1. TaRhTe$_{4}$ in Pmn2$_{1}$: r2SCAN+rVV10 formation energy per atom -0.47 eV atom⁻¹
2. InSbSe in Pm: r2SCAN+rVV10 formation energy per atom -0.41 eV atom⁻¹
3. BiCO$_{3}$ in R-3m: r2SCAN+rVV10 formation energy per atom -1.35 eV atom⁻¹
4. Ta$_{2}$V$_{0.25}$Ni$_{0.75}$O$_{6}$ in P4$_{2}$/mnm, random mixed crystal: r2SCAN+U formation energy per atom -2.85 eV atom⁻¹
5. Ni$_{0.492}$Ir$_{0.508}$ in Fm-3m, random mixed crystal: r²SCAN formation energy per atom 0.04 eV atom⁻¹
6. HfTaSi in I4/mcm, random alloy: r²SCAN formation energy per atom -0.69 eV atom⁻¹
7. Ge$_{0.75}$Pt$_{0.25}$O$_{2}$ in P4$_{2}$/mnm, random mixed crystal: r²SCAN formation energy per atom -1.51 eV atom⁻¹
8. Lu$_{0.75}$Bi$_{0.25}$VO$_{4}$ in I4$_{1}$/a, random mixed crystal: r²SCAN formation energy per atom -2.94 eV atom⁻¹
9. CrTeBr in P3m1: r2SCAN+rVV10 formation energy per atom -0.74 eV atom⁻¹
10. Bi$_{2}$Sb$_{2}$Te$_{3}$ in R-3m, random mixed crystal: r2SCAN+rVV10 formation energy per atom -0.14 eV atom⁻¹
11. Co$_{2}$Fe$_{0.25}$Mn$_{0.75}$Al in Fm-3m, random mixed crystal: r²SCAN formation energy per atom -0.37 eV atom⁻¹
12. Ag2MgGeTe4 in I-42m: r2SCAN+rVV10 formation energy per atom -0.28 eV atom⁻¹
13. BaCo$_{2}$(AsO$_{4}$)$_{2}$ in R-3: r2SCAN+U formation energy per atom -1.86 eV atom⁻¹
14. Mn$_{3}$P in I-4: r²SCAN formation energy per atom -0.39 eV atom⁻¹
15. SrGd$_{0.75}$Y$_{1.25}$O$_{4}$ in Pnma, random mixed crystal: r²SCAN formation energy per atom -3.58 eV atom⁻¹
16. Ba2GaAl in R3m: r2SCAN+rVV10 formation energy per atom -0.38 eV atom⁻¹
17. V0.5Pd0.5F3 in C2/c, random alloy: r2SCAN+U formation energy per atom -2.36 eV atom⁻¹
18. PbTi$_{3}$O$_{7}$ in P2$_{1}$/m: r²SCAN formation energy per atom -2.98 eV atom⁻¹
19. Y$_{2}$Cu(SO$_{4}$)$_{2}$(TeO$_{3}$)$_{2}$ in P-1: r²SCAN formation energy per atom -1.98 eV atom⁻¹
20. BaAl$_{4}$Sb$_{2}$O$_{12}$ in I4/m: r²SCAN formation energy per atom -2.75 eV atom⁻¹
21. HfZr$_{4}$N$_{4}$ in I4/m: r²SCAN formation energy per atom -1.74 eV atom⁻¹
22. Ti3S4 in P63/m: r²SCAN formation energy per atom -1.66 eV atom⁻¹
23. MoN2 in P-6m2: r²SCAN formation energy per atom -0.40 eV atom⁻¹
24. Ga0.75Fe0.25As in F-43m, random alloy: r²SCAN formation energy per atom -0.26 eV atom⁻¹
25. CuSeO$_{3}$ in C2/m: r2SCAN+rVV10 formation energy per atom -0.81 eV atom⁻¹ [experiment: CuSeO3 (orthorhombic, Pbca): formation enthalpy -0.8944 eV/atom (298 K)]
26. Bi$_{1.792}$Sb$_{0.208}$S$_{3}$ in Pnma, random mixed crystal: r2SCAN+rVV10 formation energy per atom -0.44 eV atom⁻¹
27. Nb$_{0.733}$Zr$_{0.267}$C in Fm-3m, random mixed crystal: r²SCAN formation energy per atom -0.74 eV atom⁻¹
28. La$_{0.875}$Y$_{0.125}$VO$_{4}$ in I4$_{1}$/amd, random mixed crystal: r²SCAN formation energy per atom -3.28 eV atom⁻¹
29. SrGeO$_{3}$ in P-1: r²SCAN formation energy per atom -2.52 eV atom⁻¹
30. Bi3In3S8 in R-3m: r2SCAN+rVV10 formation energy per atom -0.49 eV atom⁻¹
31. ZnSn$_{0.375}$Si$_{0.625}$P$_{2}$ in I-42d, random mixed crystal: r²SCAN formation energy per atom -0.34 eV atom⁻¹
32. CaV0.5Fe0.5O3 in Pnma, random alloy: r2SCAN+U formation energy per atom -2.67 eV atom⁻¹